First-principles data

r²SCAN+rVV10 predicts that the ligand transfer F* + Al(CH3)3 → CH3* + AlF(CH3)2, which hands CH3 to a top Si atom (originally bonded to 3 O and 1 F) on amorphous SiO<sub>2</sub> (4.1 F nm⁻²) (surface area of 1.45 nm² per cell) (remark: this method missed its lab check on barriers; one patch of a glass that a learned potential made) has an activation barrier (from the adsorbed state) of 0.83 eV, a transition-state energy (relative to the separated reactants) of 0.20 eV, a reverse barrier (from the adsorbed products) of 1.59 eV and an overall barrier (largest rise from any state to a later one, desorption included) of 0.83 eV.
RPBE//r²SCAN+rVV10 predicts that the reaction Si2H6(g) → Si2H5* + H* (dissociative adsorption) at two neighbouring rebonded atoms at a step's foot (bare Si and bare Si) on clean stepped Si(001)-2×1 with rebonded SB steps (A = 4.73 nm² per surface cell) (remark: r2SCAN+rVV10 missed its lab check on barriers; other bonds change too; the steps were kept buckled, though a level form with spins is lower in some methods) has an activation barrier (from the adsorbed state) of 0.18 eV and an overall barrier (largest rise from any state to a later one) of 0.23 eV.